[TASK on r²SCAN geometries] β-Ga2O3 (C2/m) with Ta on 8.33% of the Ga sites (3.2×10²¹ cm⁻³), periodic array of neutral dopants, site beside 6 O, at the undoped r2SCAN lattice, no spin-orbit coupling (remark: not checked against measurements; dopant states pin the Fermi level, so the carrier count is an estimate): mean energy of the lowest majority-spin Ta d level in the conduction band (above the valence band edge) = 4.41 eV, bottom of the lowest majority-spin Ta d level in the conduction band (above the valence band edge) = 4.14 eV, top of the lowest majority-spin Ta d level in the conduction band (above the valence band edge) = 4.63 eV, electron filling of the lowest-lying majority-spin tantalum d level within the conduction band = 100 %, share on Ta of the lowest majority-spin Ta d level in the conduction band = 77 %